Simulation summary

- SiO2 glass, one NH3 molecule: PBE0-D3(BJ) on r2SCAN+rVV10 geometries (remark: not checked against measurements; a learned potential made the glass; in some cells a lower path may be missing) median permeation barrier over 5 cells (highest point on the lowest-barrier path through the glass, relative to the free gas) 0.18 eV, median Ea for diffusion (highest transition state on the easiest route through the glass vs. the most stable site, n = 5 cells) 0.81 eV